Simulation summary

When SnCoY in Pnma is calculated with GGA-PBEsol, the density is 7.57 g/cm³ and the states at Fermi level is 0.76 per eV per atom.

When Nb₂AlO₆ in Cmmm is calculated with r2SCAN+D4, the volume is 10.7 Å³/atom.